Computed values

Compound; Space group; System; Method; Remark; Theoretical E_g (direct) [eV]; experimental value
gold monoiodide (AuI); P4_2/ncm; -; SCAN; -; 2.08; -
RbTbSe2; R-3m; -; r²SCANh; 4f levels left out; 3.61; -
PrLuSe3; Cmcm; at the r2SCAN+rVV10 geometry; B3LYP; 4f levels left out; 2.06; -
wurtz-stannite copper zinc silicon sulfide; -; -; HSEsol; -; 2.68; smallest direct gap 3.32 eV (wurtz-stannite, 300 K)